Calculated properties

compound	space group	case	functional	mean-field Curie temperature from disordered local moments [K]
FeB-type MnB	Pnma	transition: Curie	PBE disordered spins, mean field	781
cubic Fe$_3$Co$_4$As	Im-3m	transition: Curie	PBE disordered spins, mean field	1233